DFT results

Formula, Space group, Functional, Density of electronic states g(E) within roughly 0.2 eV on either side of the Fermi level [states/eV per atom], GH [GPa], E_Hill [GPa], C11 [GPa], C12 [GPa], C13 [GPa]
tetragonal Ti4IrCu3, P4mm, PBEsol, 0.704, 62.70, 166.5, 268.4, 78.00, 138.8